With DFT-PBE, we obtain for monoclinic ordered Mg₀.₂Cd₀.₄Zn₀.₄Te (#12) a cell length a of 13.32 Å, a unit-cell parameter b of 5.968 Å, a c of 9.423 Å, a mass per unit volume of 6.352 g/cc, a nearest-neighbor distance averaged over all atoms of 2.901 Å and a conventional unit cell angle β of 134.7 °. With DFT-PBEsol, we obtain for tetragonal ordered Hf₀.₂Zr₀.₈O₂ (#139) a cell length a of 3.576 Å, a c of 25.29 Å, a mass per unit volume of 7.222 g/cc and a nearest-neighbor distance averaged over all atoms of 2.188 Å.